First-principles data

1. gaseous B(OH)2⁻, singlet, anion of: dihydroxoboron: ωB97X-D3(BJ) net atomic charge of boron in the Hirshfeld scheme -0.47 e, Hirshfeld charge per hydroxo ligand -0.26 e
2. gaseous TiCl3(NHMe), name: trichloro(methylamido)titanium: ωB97X-D3(BJ) zero-point vibrational energy (ZPVE) 1.590 eV
3. lanthanum disilicide in I41/amd, antisite Si on the La sublattice: DFT (r2SCAN) defect relaxation volume (96-site supercell) -3.3 Å^3, Bader charge on the Si antisite -0.05 e
4. elemental silicon, interstitial F complexed with Au on a lattice site, charge -1, spin 1/2, about Cs symmetry, nucleus: Au with 3 Si at 2.34 to 2.43 Å and 1 F at 2.47 Å, part of the defect, 2.43 Å from the atom with the most spin: PBEsol on HSE06 geometries (remark: transition-metal guests' couplings missed their lab check; a mean over unlike nuclei or directions; sensitive to the k-mesh; the orbital term is left out, and may be large) isotropic HFCC of gold-197 -9.05 MHz, axial hyperfine constant b of the ¹⁹⁷Au nucleus (where A∥ = a + 2b) 12.6 MHz